DFT results

formula & case & theory & remark & result \\
\hline
adsorbed BO on Al/Ni-terminated NiAl(110) & - & optB88-vdW//rev-vdW-DF2 & the same calculation in rev-vdW-DF2 missed its lab check & formation energy (against BH3(g), H2O(g) and H2(g)) -1.84 eV \\
N-for-O substitution in amorphous In-Zn oxide with 1 In to every 3 Zn & at an O site originally bonded to Zn at 1.97 Å, Zn at 1.99 Å, Zn at 2.06 Å, In at 2.22 Å, Fermi level at the conduction band minimum, against ½N2 and ½O2 & r2SCAN & a learned potential made the glass; not checked against measurements, and a related check on crystals missed; one site in one model & formation energy (charge +1) 5.18 eV; formation energy (charge -1) 4.07 eV \\
AlH2(N(CH3)3) adsorbed on Al/Co-terminated CoAl(110) & - & rev-vdW-DF2 & this method missed its lab check & formation energy (against Al(s), CH4(g), NH3(g) and H2(g)) -0.25 eV \\
P2* on Si-terminated CoSi$_2$(111) & - & optB88-vdW//rev-vdW-DF2 & the same calculation in rev-vdW-DF2 missed its lab check; some starts fell apart, so it may be short-lived & formation energy (against PH3(g) and H2(g)) -1.39 eV \\
CNH adsorbed on the Si-terminated (112) surface of tetragonal WSi$_2$ & - & optB88-vdW//rev-vdW-DF2 & the same calculation in rev-vdW-DF2 missed its lab check; the surface itself rearranges & formation energy (against CH4(g), NH3(g) and H2(g)) 1.88 eV \\
molecular O$_2$ at an interstitial site in a-Ga-Zn-O (Ga:Zn atomic ratio 2:1) & at a site beside a void where it rests at charge 0 as a triplet O2 molecule, with O bonded to no metal, and O bonded to Zn at 2.49 Å, Fermi level at the conduction band minimum, against O2 gas & HISS & a learned potential made the glass; not checked against measurements, and a related check on crystals missed; without dispersion; one site in one model & formation energy (charge 0) 0.84 eV; formation energy (charge -1) -1.20 eV; formation energy (charge -2) -3.06 eV \\
adsorbed CH$_3$CH(CH$_3$)O on N/Ti-terminated TiN(100) & - & optB88-vdW//rev-vdW-DF2 & the same calculation in rev-vdW-DF2 missed its lab check & formation energy (against CH4(g), H2O(g) and H2(g)) 0.64 eV \\
an interstitial O2 molecule in amorphous In-Ga-Zn oxide (In:Ga:Zn = 4:2:3) & at a site beside a void where it rests at charge 0 as a triplet O2 molecule, with O bonded to In at 2.51 Å, In at 2.64 Å, and O bonded to no metal, Fermi level at the conduction band minimum, against O2 gas & r2SCAN & a learned potential made the glass; not checked against measurements, and a related check on crystals missed; without dispersion; one site in one model & formation energy (charge 0) 1.32 eV; formation energy (charge -1) 0.84 eV; formation energy (charge -2) 0.83 eV \\
F_O defect in a-In-Ga-Zn-O with a cation ratio of In:Ga:Zn = 5:1:6 & mean over 4 sites with 2 In + 1 Zn around the defect's anion, Fermi level at the conduction band minimum, against ½F2 and ½O2 & HSE06 & a learned potential made the glass; not checked against measurements; some sites trap no further electrons; some of its traps are shallow in r2SCAN, and may ionise in a larger cell & formation energy (charge -1) 0.82 eV \\
molecular O$_2$ at an interstitial site in a-In-Zn-O (In:Zn atomic ratio 5:1) & at a site beside a void where it rests at charge 0 as a triplet O2 molecule, with O bonded to In at 2.65 Å, and O bonded to In at 2.54 Å, Fermi level at the conduction band minimum, against O2 gas & HISS & a learned potential made the glass; not checked against measurements, and a related check on crystals missed; without dispersion; one site in one model & formation energy (charge 0) 1.01 eV; formation energy (charge -1) -0.28 eV; formation energy (charge -2) -0.35 eV \\
molecular N$_2$ at an interstitial site in a-In-Zn-O (In:Zn atomic ratio 1:2) & at a site beside a void where it rests at charge 0 as an N2 molecule, with N bonded to no metal, and N bonded to In at 2.45 Å, Fermi level at the conduction band minimum, against N2 gas & DD-PBE0 & a learned potential made the glass; not checked against measurements; without dispersion; one site in one model & formation energy (charge 0) 1.59 eV \\
CHCHCHCHCH on W(110) & - & rev-vdW-DF2 & this method missed its lab check & formation energy (against CH4(g) and H2(g)) 2.77 eV \\
atomic H adsorbed on Al-terminated θ-CuAl2(001) precovered with 6.8 CH3 per nm² & 1.46 nm² cell & RPBE//rev-vdW-DF2 & the same calculation in rev-vdW-DF2 missed its lab check on clean surfaces; the surface itself rearranges & formation energy (against H2(g)) 0.07 eV; change in adsorption energy from the clean surface (positive if weaker) 0.10 eV \\
S vacancy in the near-interface region of amorphous HfO$_2$ on a single WS$_2$ layer & 1.5 Å into the monolayer WS2 from interface 2, at a site bonded to 3 W, Fermi level at the VBM of monolayer WS2, against orthorhombic S8 & HSE06+D3(BJ) & one site in one model; not checked against measurements & formation energy (charge 0) 3.66 eV; formation energy (charge -1) 5.19 eV; formation energy (charge -2) 7.37 eV \\
HCOO on Br-precovered Mo(110) (5.3 Br/nm²) & 1.12 nm² cell & RPBE//rev-vdW-DF2 & the same calculation in rev-vdW-DF2 missed its lab check on clean surfaces; the layer rearranges into a higher form than its reference, and a lower one may exist & formation energy (against H2O(g), CH4(g) and H2(g)) 1.54 eV; change in adsorption energy from the clean surface (positive if weaker) 0.55 eV \\
(N$_2$)_i in a-InGaZnO$_4$ & mean over sites beside voids, Fermi level at the conduction band minimum, against N2 gas & HSE06 & a learned potential made the glass; not checked against measurements; without dispersion & formation energy (charge 0) 1.21 eV \\
cyclo[CCHCH(O)CH2CH2CH] adsorbed on Ru(0001) & - & r2SCAN+rVV10//rev-vdW-DF2 & the same calculation in rev-vdW-DF2 missed its lab check & formation energy (against H2O(g), CH4(g) and H2(g)) 5.52 eV \\
CHCHC adsorbed on Co/Si-terminated CoSi(100) & - & rev-vdW-DF2 & this method missed its lab check & formation energy (against CH4(g) and H2(g)) 3.70 eV \\
Ga vacancy near the interface of Al2O3 on GaN(0001) & 6.1 Å into the GaN from interface 1, the Ga face, (0001), of GaN against Al2O3, at a site bonded to 4 N, Fermi level at the VBM of GaN, against α-Ga & HISS & one site in one model; the defect moves or rebonds away from this site; not converged with the cell's size; a hybrid's energy for a metal is a doubtful reference; not checked against measurements & formation energy (charge +4) 3.71 eV; formation energy (charge +3) 4.33 eV; formation energy (charge +2) 5.51 eV \\
cyclo[C(O)CCCHCHCHCHCH] adsorbed on Cu(111) & - & RPBE//rev-vdW-DF2 & the same calculation in rev-vdW-DF2 missed its lab check & formation energy (against H2O(g), CH4(g) and H2(g)) 14.41 eV \\
Rh(CH2CHCH2) adsorbed on Al/Rh-terminated RhAl(110) & - & RPBE//rev-vdW-DF2 & the same calculation in rev-vdW-DF2 missed its lab check & formation energy (against Rh(s), CH4(g) and H2(g)) 3.54 eV \\
O_i defect in amorphous In-Ga-Zn oxide, cation ratio In:Ga:Zn = 2:1:3 & at a site where it rests at charge 0 as a peroxide ion, with O bonded to Zn at 2.14 Å, In at 2.27 Å, In at 2.34 Å, and O bonded to Zn at 2.06 Å, Zn at 2.07 Å, Ga at 2.23 Å, Fermi level at the conduction band minimum, against ½O2 & HSE06 (relaxed in HSE06) & a learned potential made the glass; not checked against measurements, and a related check on crystals missed; one site in one model; includes a lasting rearrangement of the glass & formation energy (charge -2) -0.36 eV \\
SiH$_3$SiH$_2$/δ-Ni$_2$Si(100) (Ni-terminated, axes b < a < c) & - & rev-vdW-DF2 & this method missed its lab check; a bond is so stretched that an adsorbate may be little more than its pieces & formation energy (against SiH4(g) and H2(g)) -2.75 eV \\
Cp adsorbed on Co(0001) & - & r2SCAN+rVV10//rev-vdW-DF2 & the same calculation in rev-vdW-DF2 missed its lab check & formation energy (against CH4(g) and H2(g)) 4.96 eV \\